[DD-RSH-CAM] hexagonal La2O3 in P-3m1, Mo_{i} defect (remark: a lower state may be missing; less sure for a partly filled d or f shell; r2SCAN misplaces the host's 4f levels; a charge may not be stable; the host's gap may be too wide; this method missed its lab check): (+4/+5) transition level above the valence band = 2.29 eV, (+4/+5) transition level below the conduction band = 3.99 eV
[r2SCAN] monoclinic ZrO2 in P21/c, V_{O}–Al_{Zr} complex, lowest-energy configuration for each charge state (remark: not checked against measurements): (0/+1) donor level above the valence band = 3.44 eV, linear pressure coefficient of ε(+1/0) − E_VBM = 8 meV/GPa, pressure coefficient of the energy separation from the (+1/0) level up to the CBM = -7 meV/GPa
[HSE06] Zr on W's site in free-standing monolayer 2H-WS2 (remark: such values missed their lab check): (−1/0) acceptor level above the valence band = 0.82 eV, (−1/0) acceptor level below the conduction band = 1.54 eV, (0/-1) transition level referenced to vacuum = -5.29 eV, (−2/−1) double acceptor level above the valence band = 1.87 eV, (−2/−1) double acceptor level below the conduction band = 0.50 eV, (-1/-2) transition level referenced to vacuum = -4.25 eV
[HSE06] ferroelectric orthorhombic HfO2, Ti_{Hf}–F_{O} complex, lowest-energy configuration for each charge state (remark: not checked against measurements): (−1/0) acceptor level above the valence band = 4.89 eV, linear pressure coefficient of ε(0/-1) − E_VBM = 24 meV/GPa, pressure coefficient of the energy separation from the (0/-1) level up to the CBM = -15 meV/GPa